At the HISS level, a substitutional chlorine impurity (Cl_O) in amorphous In-Ga-Zn-O of composition In:Ga:Zn = 1:1:2 (site-averaged value) (remark: a learned potential made the glass; not checked against measurements; the sites that gave a value needn't be typical) shows a Fermi level, counted upwards from the conduction band minimum, at which the ion takes two electrons and parts into a neutral O vacancy and a distant ion (charge +1) of 0.05 eV.